DFT results

1. SnMg2F6 [#162]: the Bethe-Salpeter equation for an X-ray absorption spectrum (on r2SCAN's bands) F K-edge XANES first-peak cross section (BSE) 0.79 Mb
2. HgNaF3 [#62]: the Bethe-Salpeter equation for an X-ray absorption spectrum (on r2SCAN's bands) (remark: at one of F's 2 sites) F K-edge XANES first-peak cross section (BSE) 1.17 Mb
3. TaLiF6 [#148]: the Bethe-Salpeter equation for an X-ray absorption spectrum (on r2SCAN's bands) F K-edge XANES first-peak cross section (BSE) 1.64 Mb
4. DyOF [#166]: the Bethe-Salpeter equation for an X-ray absorption spectrum (on r2SCAN's bands) F K-edge XANES first-peak cross section (BSE) 1.12 Mb
5. BiCa2F [#14]: the Bethe-Salpeter equation for an X-ray absorption spectrum (on r2SCAN's bands) F K-edge XANES first-peak cross section (BSE) 1.12 Mb
6. Pr2CF2 [#164]: the Bethe-Salpeter equation for an X-ray absorption spectrum (on r2SCAN's bands) F K-edge XANES first-peak cross section (BSE) 0.77 Mb
7. LiTl4F5 [P-1], element: F: the Bethe-Salpeter equation for an X-ray absorption spectrum (on r2SCAN's bands) (remark: at one of F's 5 sites) F K-edge XANES first-peak cross section (BSE) 1.24 Mb
8. LiSO3F [#12]: the Bethe-Salpeter equation for an X-ray absorption spectrum (on r2SCAN's bands) F K-edge XANES first-peak cross section (BSE) 3.22 Mb
9. SbF3 [#40]: the Bethe-Salpeter equation for an X-ray absorption spectrum (on r2SCAN's bands) (remark: at one of F's 2 sites) F K-edge XANES first-peak cross section (BSE) 1.30 Mb
10. RbIO2F2 [#29]: the Bethe-Salpeter equation for an X-ray absorption spectrum (on r2SCAN's bands) (remark: at one of F's 2 sites) F K-edge XANES first-peak cross section (BSE) 1.82 Mb
11. AgBF4 [Pnma]: the Bethe-Salpeter equation for an X-ray absorption spectrum (on r2SCAN's bands) (remark: at one of F's 3 sites) F K-edge XANES first-peak cross section (BSE) 0.85 Mb